Simulation summary

[r2SCAN] LiHfAl6 (P4/mmm): mean ε2 over 800–2500 nm (interband only, no Drude term) = 32
[r2SCAN] SrCu2Au10 (Fmmm): mean ε2 over 800–2500 nm (interband only, no Drude term) = 47
[r2SCAN] Sc2IrGe2 (C2/m): mean ε2 over 800–2500 nm (interband only, no Drude term) = 26
[r2SCAN] Ba2Pt4AgSb3 (P-4m2, #115): mean ε2 over 800–2500 nm (interband only, no Drude term) = 19